Simulation summary

1. tetragonal W3Ge4 [I4/mmm, No. 139]: DFT (r2SCAN) elastic constant C44 184.4 GPa, Poisson's ratio (Hill average) 0.203, longitudinal speed of sound in a polycrystal 5.577 km/s, transverse speed of sound in a polycrystal 3.405 km/s, elastic Debye temperature 452.7 K
2. cubic RuZrSe [F-43m, No. 216]: SCAN+rVV10 formation energy -0.76 eV per atom